1. tetragonal potassium uranate in I4/mmm: r2SCAN, of the electrons alone, at long wavelengths birefringence 0.240, refractive index 1.893
2. monoclinic CuTeSeCl in P2_1/c: r2SCAN+D4 mean electron mass 1.06 m_e
3. trigonal SrCa2P2 in P-3m1: r²SCAN energy of formation -1.35 eV/atom
4. hexagonal Y2TlC in P6_3/mmc: r²SCAN volume 23.0 Å³/atom